formula & space group & system & theory & remark & local moment on the Ir atom (charge 0, in its PAW sphere) [μB] \\
\hline
zirconium(IV) silicate & I4$_{1}$/amd, No. 141 & Ir-on-Zr substitution & r²SCAN & the spin is unsure & 0.66 \\